Computed values

[DFT-r2SCAN] Ag2SiTeSe2 [Imm2]: mixing energy relative to Ag2SiTe3 and Ag2SiSe3 in the Imm2 structure = -21.28 meV/atom
[r2SCAN+D3(BJ)] Ag4Si2Te5Se [Cm]: mixing energy relative to Ag2SiTe3 and Ag2SiSe3 in the Imm2 structure = 21.19 meV/atom